Within r2SCAN meta-GGA, amorphous indium silicon oxide (In:Si = 5:1 in atomic ratio) with interstitial hydrogen (-1 charge state, OH with O bonded to In×2 (2.10/2.12 Å), d(H···O) = 2.47 Å to the next O) (remark: a learned potential made the glass; this method's wavenumbers just missed their lab check) is found to have a harmonic O-H stretching frequency of 3713 cm-1, an O-H bond length of 0.968 Å and a q<sub>Bader</sub>(H) of 0.61 e.
H_i in a-InGaSnZnO (In:Ga:Sn:Zn = 2:1:1:2) (+1 charge state, OH with O bonded to Ga×2 (1.82/2.20 Å), d(H···O) = 1.79 Å to the next O) was studied in r2SCAN meta-GGA (remark: a learned potential made the glass; this method's wavenumbers just missed their lab check), where its harmonic O-H stretching frequency equals 3284 cm-1, its O-H bond length equals 0.987 Å and its q<sub>Bader</sub>(H) equals 0.63 e.
amorphous tin zinc oxide (Sn:Zn = 1:2 in atomic ratio) with interstitial hydrogen (q = -1, H attached to an O that binds Zn at 2.15 Å, Sn at 2.27 Å and Sn at 2.33 Å, with the second-nearest O 2.29 Å from H) was studied in r2SCAN meta-GGA (remark: a learned potential made the glass; this method's wavenumbers just missed their lab check), where its harmonic O-H stretching frequency equals 3569 cm-1, its O-H bond length equals 0.977 Å and its q<sub>Bader</sub>(H) equals 0.60 e.